Computed values

tetragonal NbNO (space group I4$_1$md, tetragonal)
functional: PBEsol
Voigt–Reuss–Hill shear modulus: 62.18 GPa
aggregate Young's modulus Y (VRH): 168.5 GPa
elastic modulus C$_{12}$: 116.6 GPa
elastic modulus C$_{13}$: 142.5 GPa
elastic modulus C$_{33}$: 192.3 GPa
elastic modulus C$_{44}$: 38.18 GPa

triclinic BeZn$_2$Hg$_2$Te$_5$ (space group P1, triclinic)
functional: SevenNet-l3i5 (machine-learned potential)
Voigt–Reuss–Hill shear modulus: 17.01 GPa
aggregate Young's modulus Y (VRH): 45.02 GPa
frequency of the highest optical mode at Γ in the computed cell: 349.8 cm-1
mixing enthalpy with respect to I$\bar{4}$ BeZn$_4$Te$_5$ and I$\bar{4}$ BeHg$_4$Te$_5$: 5.606 meV atom⁻¹
ν (Hill average): 0.323
polycrystalline longitudinal sound velocity: 3.203 km s⁻¹

tetragonal BaCaSb (space group P4/nmm, tetragonal)
functional: MACE-MPA-0 (machine-learned potential)
Voigt–Reuss–Hill shear modulus: 15.67 GPa
aggregate Young's modulus Y (VRH): 38.87 GPa
elastic modulus C$_{11}$: 45.88 GPa
elastic modulus C$_{12}$: 16.70 GPa
elastic modulus C$_{13}$: 13.03 GPa
elastic modulus C$_{33}$: 47.52 GPa

monoclinic ordered Zn$_{0.5}$Cd$_{0.5}$O (space group Cm, monoclinic)
functional: r2SCAN
Voigt–Reuss–Hill shear modulus: 26.60 GPa
aggregate Young's modulus Y (VRH): 74.58 GPa
mixing enthalpy with respect to P63mc ZnO and P63mc CdO: 6.383 meV atom⁻¹
ν (Hill average): 0.402
polycrystalline longitudinal sound velocity: 5.075 km s⁻¹
aggregate shear-wave velocity V$_S$: 2.056 km s⁻¹

monoclinic ordered Al$_{0.4}$Ga$_{0.6}$P$_{0.4}$As$_{0.6}$ (space group Cm, monoclinic)
functional: PET-OMAD-S+D3(BJ) (machine-learned potential)
Voigt–Reuss–Hill shear modulus: 39.59 GPa
aggregate Young's modulus Y (VRH): 101.3 GPa
frequency of the highest optical mode at Γ in the computed cell: 440.7 cm-1
mixing enthalpy with respect to Imm2 Al$_5$P$_2$As$_3$ and Imm2 Ga$_5$P$_2$As$_3$: 2.233 meV atom⁻¹
ν (Hill average): 0.279
H$_V$ (empirical estimate): 5.978 GPa

rhombohedral Sb
functional: PBEsol
remark: doubtful
Voigt–Reuss–Hill shear modulus: 28.05 GPa
aggregate Young's modulus Y (VRH): 68.85 GPa
ν (Hill average): 0.227
polycrystalline longitudinal sound velocity: 3.434 km s⁻¹
aggregate shear-wave velocity V$_S$: 2.040 km s⁻¹
θ$_D$ from elastic constants: 216.4 K
experiment: shear modulus 20.7 GPa (A7), Young's modulus 78 GPa (293 K), Poisson's ratio 0.33 (293 K), longitudinal speed of sound 3.14 km/s (298 K), transverse speed of sound 1800 m/s (α-As type), Debye temperature 201 K (rhombohedral, mean characteristic temperature)

YNi2Zn (space group Pmma)
functional: MACE-MPA-0 (machine-learned potential)
Voigt–Reuss–Hill shear modulus: 42.23 GPa
aggregate Young's modulus Y (VRH): 109.8 GPa
ν (Hill average): 0.300

VP2S6 (space group R3)
functional: PET-OMat-S+D3(BJ) (machine-learned potential)
Voigt–Reuss–Hill shear modulus: 19.52 GPa
aggregate Young's modulus Y (VRH): 44.92 GPa
elastic modulus C$_{11}$: 76.82 GPa
elastic modulus C$_{12}$: 17.33 GPa
elastic modulus C$_{13}$: 0.91 GPa
elastic modulus C$_{33}$: 28.84 GPa